PET-MAD-S 1.6 (machine-learned potential) predicts that Ta$_3$Nb$_2$Si$_2$C$_3$ in Imm2 has a largest normal-mode wavenumber at the simulation cell's Brillouin-zone center of 624.4 cm^-1.

MACE-MPA-0 (machine-learned potential) gives SrCaHfGeO$_6$ in F$\bar{4}$3m a largest normal-mode wavenumber at the simulation cell's Brillouin-zone center of 813.6 cm^-1.

PBE+D3(BJ) predicts that Sr$_2$CaPbO in P4/mmm has a largest normal-mode wavenumber at the simulation cell's Brillouin-zone center of 274.6 cm^-1.

PET-OMat-S (machine-learned potential) predicts that Si$_7$Ge in Cm has a largest normal-mode wavenumber at the simulation cell's Brillouin-zone center of 495.5 cm^-1 and a ΔE$_{mix}$ vs. P63/mmc Ge and P63/mmc Si of 8.747 meV per atom.